(100)-oriented SrZnNF surface (P4/nmm, no. 129), thickness t = 3.7 Å / PET-MAD-S 1.6 (machine-learned potential) / surface energy γ: 0.8 J/m²
HfSnSe4 (P2/m), sheet, 1 layer / DFT-LDA / electron work function: 6.0 eV
Na3Sb (trisodium antimonide) (Immm, no. 71) / PET-MAD-S 1.6 (machine-learned potential) / bulk modulus: 22 GPa
(0001)-oriented TiW4 surface (R-3m, no. 166), thickness t = 13.8 Å / GGA-PBEsol / electron work function: 4.2 eV